First-principles data

When Rb2SrSn2Se4 in C2/m is calculated with r2SCAN, the conduction-band effective mass is 0.33 m_e.